Calculated properties

With ωB97X-D3(BJ), we obtain for the transition state of the gas-phase protolysis Pt(MeCp)(CH3)3 + CH3CH2OH → Pt(CH3CH2O)(MeCp)(CH3)2 + CH4 (S = 0 pathway) a H-C distance (forming bond) of 1.35 Å and a H-C Mayer bond order (forming bond) of 0.54.
With r2SCAN, we obtain for one O atom captured by the C monovacancy in titanium silicon carbide [P63/mmc] (O adjacent to 6 Ti, relative to the defect-free crystal and gas-phase O2, pure C as reservoir for the removed C) (remark: not checked against measurements) a solution energy (without zero-point energy) of -3.48 eV and a solution energy (with zero-point energy) of -3.45 eV.
Calculations on an iridium interstitial defect (Ir(i)) in wurtzite gallium nitride (charge +2, spin 1/2, about Cs symmetry, nucleus: N with 1 Ir at 1.74 Å and 2 Ga at 1.90 to 2.12 Å, 1.74 Å from the atom with the most spin) with r²SCAN on HSE06 geometries (remark: this charge is never the stable one) yield a net spin on the atom (in its Voronoi cell) of 0.307 electrons.
With HSE06, we obtain for a zirconium–vacancy defect pair (Zr(Hf)–V(O)) in ferroelectric orthorhombic hafnium oxide (charge -1, spin 1/2, on the O site with 4 Hf at a mean 2.18 Å, about C1 symmetry, nucleus: Hf with 6 O at 2.08 to 2.20 Å, 3.33 Å from the atom with the most spin) (remark: hardly checked against measurements for such a metal; the electron may be partly the host's own; the orbital term is left out, and may be large; the isotropic part lacks core polarization) a principal ¹⁷⁷Hf hyperfine value (smallest in size) of -15.7 MHz, a principal ¹⁷⁷Hf hyperfine value (middle in size) of -24.6 MHz and a principal ¹⁷⁷Hf hyperfine value (largest in size) of -27.9 MHz.
Calculations on S on Si's site near the interface of Si3N4 on Si(001) (3.3 Å into the Si from interface 1) with r2SCAN (remark: one site in one model; one charge is only metastable; the same calculation in HSE06 missed its lab check) yield a transition level above valence band of Si (+1/0) of 0.81 eV.
With rev-vdW-DF2, we obtain for the reaction H2* → 2 H* on Si-terminated tetragonal WSi2(112) precovered with 14.5 Si per nm² (lateral cell area: 1.24 nm²) (remark: not checked against measurements; the surface itself rearranges; the layer rearranges into a lower form than its reference; an adsorbed state may be short-lived; the search may have missed a lower arrangement of the layer) a reaction energy (each species adsorbed separately) of -1.15 eV.
With r²SCAN ΔSCF on r²SCAN+rVV10 geometries, we obtain for a surface Cu atom (bonded to 9 Cu, and to Cl of the adsorbate; level with the adsorbate-free surface's top heavy atom; one of 2 alike) beside intact adsorbed CCl4 on clean Cu(111) (coverage 1.14 × 10¹⁴ cm⁻²) (remark: its lab check passed, but had no case like this; at best metastable, as a reacted form is lower) a core-level Cu 2p3/2 binding energy (from the Fermi level, calibrated to one measured line) of 932.63 eV, a core-level Cu 2p3/2 binding-energy shift (relative to the substrate's own line) of -0.17 eV, an initial-state part of the Cu 2p3/2 shift (relative to the substrate's own line) of -0.26 eV and a final-state (screening) part of the Cu 2p3/2 shift (relative to the substrate's own line) of 0.09 eV.
With DLPNO-CCSD(T)/CBS//B3LYP-D4 plus ωB97M-V/SMD solvation with no outer waters, we obtain for [Ge(H2O)4]²⁺(aq) + F⁻(aq) ⇌ [GeF(H2O)2]⁺(aq) + 2 H2O (remark: the same calculation in ωB97M-V/SMD missed its lab check; the method's mean absolute error on like measurements is 9.5 log units) a log10 of the binding constant at 25 °C of 30.5.
Calculations on one impact of a neutral 25 eV Ar atom on rearranged form of bare β-Si3N4(0001) (incident along the normal, on a line that passes 1.78 Å from N 0.8 Å below the top and 0.46 Å from Si 1.9 Å below the top, slab at 0 K, depths below the host's highest atom, negative above it) with r²SCAN molecular dynamics (remark: one trajectory, not a mean) yield a depth of the projectile (at 1.2 fs) of -2.12 Å, a depth of the projectile (at 7.1 fs) of -1.47 Å, a depth of the projectile (at 13.1 fs) of -0.82 Å, a depth of the projectile (at 19.2 fs) of -0.18 Å, a depth of the projectile (at 26.4 fs) of 0.45 Å and a depth of the projectile (at 28.3 fs) of 0.56 Å.
With PBEsol on HSE06 geometries, we obtain for a gallium–chromium defect pair (Ga(Si)–Cr(i)) in silicon-I (charge 0, spin 5/2, about C3v symmetry, nucleus: Cr with 9 Si at 2.50 to 2.76 Å and 1 Ga at 2.51 Å, part of the defect and with the most spin) (remark: transition-metal guests' couplings missed their lab check; the orbital term is left out, and may be large) an isotropic ⁵³Cr hyperfine coupling a of 13.2 MHz and an axial ⁵³Cr hyperfine coupling b (A∥ = a + 2b) of 0.15 MHz.
Calculations on a Cl atom (bonded to Al; accepting 2 H bonds from O) of intact adsorbed AlEt2Cl on α-cristobalite SiO2(101) with 4.9 single silanols per nm² (coverage 0.61 per nm²) with HSE06 ΔSCF on r²SCAN+rVV10 geometries (remark: its lab check passed, but had no case like this) yield a core-level Cl 2p3/2 binding energy (from the vacuum level of the adsorbate-free surface, calibrated to one measured line) of 204.56 eV.
With r²SCAN+rVV10, we obtain for Fe-doped zinc-blende GaN (8.33% of cations replaced) (cell and ions relaxed to zero stress, single Ga44Fe4N48 SQS cell) (remark: the same calculation in HSE06 missed its lab check; an electronic state is unsure) a calculated band gap (counting any defect levels) of 1.09 eV.
Calculations on an Er substitutional on In in bixbyite indium oxide (In(C2) site, q = +2, without phonon-carrier scattering, n$_{def}$ = 1e20 cm⁻³) with r²SCAN + T-matrix and Boltzmann transport (remark: this method missed its lab check on dopants that give free carriers; the defect's scattering is probably a little low) yield a lattice thermal conductivity at 300 K (with only the defect's force-constant change) of 11.3 W/(m K).
With BEEF-vdW on rescaled rev-vdW-DF2 geometries, we obtain for B absorbed interstitially just under the Al-terminated NiAl(100) surface (1.5 B/nm², most stable site at a depth of 2.15–4.3 Å) (remark: the same calculation in rev-vdW-DF2 missed its lab check on pure metals; run without spin, though it may be magnetic) an energy relative to B on the surface of 2.57 eV.
Calculations on strontium-site tungsten (W(Sr)) in orthorhombic strontium bismuth tantalate [Cmc21] with HSE06 yield a zero phonon line (hole capture at charge +3) of 2.53 eV, a relaxation energy (hole capture at charge +3) of 1.17 eV, a mean phonon energy (hole capture at charge +3) of 64 meV, a classical barrier to nonradiative capture (hole capture at charge +3) of 0.40 eV, an emission peak if radiative (hole capture at charge +3) of 1.36 eV and an emission width at 300 K (hole capture at charge +3) of 0.70 eV.
With r²SCAN on r²SCAN+rVV10 geometries, we obtain for the reaction Si-O + CH3OH → Si-OCH3 + H-O of one molecule with one Si-O bond in borophosphosilicate glass with three B and two P to 14 Si (modelled as Si28B6P4O75) (at one 1.62 Å bond picked as typical, with the attacked Si bonded to 4 O, and the leaving O to 2 Si at an angle of 143° to the bond) (remark: the same calculation in r2SCAN+rVV10 missed its lab check on reaction energies; the glass is a bond-switching model) a reaction energy (from the free gas and the empty glass, negative if favourable) of 0.81 eV.
With HSE06, we obtain for an O vacancy with added N near the interface of Al2O3 on GaN(0001) (1.1 Å into the amorphous Al2O3 from interface 2, the N face, (000-1), of GaN against Al2O3) (remark: one site in one model; not checked against measurements) a binding energy (positive if bound) relative to a free N atom (charge +1 before and after) of 5.16 eV.
Calculations on BH3 adsorbed on the Ir(111) surface with 1.9 preadsorbed acetylacetonate ligands per nm² (1.61 nm² cell, acac: acetylacetonate) with r²SCAN+rVV10//rev-vdW-DF2 (remark: the same calculation in rev-vdW-DF2 missed its lab check on clean surfaces) yield an adsorption energy (negative if bound) of -3.09 eV.
Calculations on one Cl2 molecule in TiSi2O6 (amorphous) (at one cell's bottleneck, in a ring of 4 Ti, 5 Si and 9 O atoms, centred 2.2 Å from the nearest atom of the undisturbed glass, closest contact Cl to O 2.61 Å, at the transition state) with r²SCAN+rVV10 (remark: a learned potential made the glass; bonds of the glass change; for the intact gas, which may also react with the glass; counted from a lower form of the glass; a lower path may be missing) yield a harmonic wavenumber of the guest with the glass held still (highest mode) of 580 cm-1, a harmonic wavenumber of the guest with the glass held still (2nd highest mode) of 260 cm-1, a harmonic wavenumber of the guest with the glass held still (3rd highest mode) of 190 cm-1, a harmonic wavenumber of the guest with the glass held still (4th highest mode) of 180 cm-1 and a harmonic wavenumber of the guest with the glass held still (5th highest mode) of 80 cm-1.
With harmonic transition-state theory on optB88-vdW//rev-vdW-DF2, we obtain for the formation of OH* and H* from H2O* on the Mo(321) slab with Cp preadsorbed at a surface density of 2.4 nm⁻² (lateral cell area: 1.67 nm²) (remark: the same calculation in rev-vdW-DF2 missed its lab check on clean surfaces' barriers; the layer has a lower arrangement that the search missed; any barrier to entering the layer is left out) a log10 of the reaction probability per collision from the gas (300 °C, if the layer doesn't block it) of -0.2.
Calculations on molybdenum-site zinc (Zn(Mo)) in dimolybdenum carbide [Pbcn] with PBEsol on r²SCAN geometries (remark: not checked against measurements) yield a solution energy (against bulk Zn and bulk Mo) of 1.73 eV.
With HSE06, we obtain for C in place of Si close to the boundary between the Al2O3 film and the 4H-SiC(0001) substrate (distance 5.9 Å into the 4H-SiC layer from interface 1, 4H-SiC Si-face (0001) / Al2O3, site with 4 bonds to C) (remark: one site in one model; shallow levels aren't counted) a stable charge across the gap of 4H-SiC of 0.00 e.
Calculations on TiSi deposition via Ti(C6H6)2(g) + SiH4(g) → TiSi(s) + 2 C6H6(g) + 2 H2(g) with ωB97M(2) with measured sublimation enthalpies and rev-vdW-DF2's formation energy of the solid (remark: the same calculation in ωB97M-V missed its lab check) yield a reaction enthalpy at 298 K of -1.76 eV.
With r²SCAN+rVV10, we obtain for the reaction Zn-O + HF → Zn-F + H-O of one molecule with one Zn-O bond in amorphous ZnSnO3 (at one 2.09 Å bond picked as typical, with the attacked Zn bonded to 5 O, and the leaving O to 2 Sn and 1 Zn at angles of 97° and 122° to the bond, in the product) (remark: a learned potential made the glass; other bonds change too; the molecule falls apart with no barrier; the attacked bond doesn't fully break) a Bader charge of the attacked Zn of 1.32 e, a Bader charge of the leaving O of -1.32 e, a Bader charge of the molecule's F of -0.80 e and a Bader charge of the transferred H of 0.68 e.
With BEEF-vdW on rev-vdW-DF2 geometries, we obtain for an ordered monolayer of the sulfonic acid C8H18O3S (R-SO3H → RSO3* + ½ H2, R = octyl) on clean Ta(110) (3.72 molecules/nm², 2 per cell) (remark: not checked against measurements) a reaction energy per molecule (from the uncoated surface and the gas, negative if favourable) of -2.73 eV and a work function of the uncoated surface of 5.01 eV.
Calculations on gallium-site chromium (Cr(Ga)) in β-gallium oxide (charge +3, on the Ga site with 4 O at 1.84 to 1.87 Å, atom: Ga with 4 O at 1.81 to 1.98 Å, 3.1 Å from the defect) with HSE06 ΔSCF on r²SCAN geometries (remark: such values missed their lab check, which had only other elements) yield a core-level Ga 2p binding-energy shift (relative to the same site in the perfect crystal) of 1.41 eV and a core-level Ga 2p binding-energy shift (relative to the mean over Ga's sites in the perfect crystal) of 1.46 eV.
With ωB97M-V/SMD//B3LYP-D4, we obtain for H2SO4 attack on a Ga(OH)2(H2O)-NHGa(OH)2(H2O) cluster representing GaN with Ga–N bond rupture in aqueous medium (extra explicit H2O: 3, etchant: 1 mol/L, preassociated, pathway: metal binds incoming ligand first) (remark: this method missed its lab check; includes the metal's uptake of water; the metal may hold too few waters; forms with a further bridge, which can be much lower, were left out) an electronic energy of the reactant complex relative to the separated reactants of -147.2 kJ/mol, an electronic energy of the first transition state relative to the separated reactants (Ga-O forms) of -125.4 kJ/mol, an electronic energy of the intermediate relative to the separated reactants (with the bond whole and a new group other than water on the metal) of -169.1 kJ/mol and an electronic energy of the product complex relative to the separated reactants of -175.6 kJ/mol.
With HSE06-D3(BJ)//r²SCAN+rVV10, we obtain for the etch step *Ti + *OH + HCl(g) → *Ti-Cl + H2O(g) (HCl turning OH into H2O; once the site has reacted with 1 HCl) on bare TiO2 anatase (001) (A = 1.28 nm² per surface cell) (remark: not checked against measurements; other bonds change too; the surface is metastable, as it has a lower form) a reaction energy (from the separated reactants to the adsorbed products, before desorption) of -2.31 eV.
With PBEsol ΔSCF on r²SCAN+rVV10 geometries, we obtain for a C atom (bonded to N and 3 C) of intact adsorbed Ta(NtBu)(NEt2)3 on a-Al2O3 (7.2 OH/nm²) (coverage 0.45 × 10¹⁴ cm⁻²) (remark: not checked against measurements; one small patch, and a learned potential made the glass; the surface is metastable, as it has a lower form; at best metastable, as a reacted form is lower) a core-level C 1s binding-energy shift (relative to C bonded to N and 3 C in gaseous Ta(NtBu)(NEt2)3) of -0.55 eV.
With r²SCAN on r²SCAN+rVV10 geometries, we obtain for a vacuum-separated Hf0.5Zr0.5O2 (111) slab containing 5 cation planes and constructed from the nonpolar orthorhombic structure (space group Pbcn) (2 NH-for-O substitution(s) per 48 Å² surface cell on each side, layer-by-layer Hf/Zr ordering, indices of the 4.9 × 5.7 × 5.2 Å bulk cell) (remark: not checked against measurements; it may have no barrier to the lower form; only metastable) a surface energy (mean of both faces, relative to the crystal and free NH3 and H2O at 0 K) of 2.22 J/m2 and an energy relative to the bulk monoclinic (P21/c) phase and free NH3 and H2O at 0 K of 778.7 meV per cation.
Calculations on a Ga atom (bonded to 5 O at 1.86 to 2.00 Å) in amorphous indium-gallium oxide (3:1 In:Ga) (defect-free quenched configuration #7) with HSE06 on r²SCAN geometries (remark: such values missed their lab check; a learned potential made the glass) yield a quadrupole coupling C_Q of ⁷¹Ga of 20.2 MHz.
With rev-vdW-DF2, we obtain for the decomposition of SiCl3I* into SiCl2I* and Cl* over the Mo/Si-terminated (110) facet of MoSi2 in its tetragonal phase (remark: this method missed its lab check; the barrier may be too low, as DFT didn't follow the whole path) an activation barrier from the adsorbed reactant of 0.31 eV and an energy of the transition state relative to the gas-phase reactant of -1.99 eV.